Computed values

reaction Mo((CH3)3CN)2Cl2(g) + 8 O2(g) → Mo(s) + 8 CO(g) + N2(g) + 2 HCl(g) + 8 H2O(g) | CCSD(T) with measured sublimation enthalpies | ΔH_r at 298 K -28.06 eV
diamond cubic silicon, interstitial Nb (Nb_i), spin magnetic moments of 3 and 2 μB in charge states +2 and +1, respectively | HISS (remark: such values missed their lab check) | vertical emission energy for radiative electron capture at charge state +2 0.89 eV | vertical optical transition energy for electron ionization at q = +1 1.07 eV | vertical PL energy, valence band hole captured by the defect at q = +1 0.35 eV | vertical photoionization energy for hole emission from charge state +2 0.53 eV